Simulation summary

* In3Al4P4As3 [R3m], at 4.5 GPa: r2SCAN meta-GGA mean atomic volume 22 Å3/atom
* Bi2 O1 S2 [No. 14]: HSE06 hybrid DFT mean atomic volume 22 Å3/atom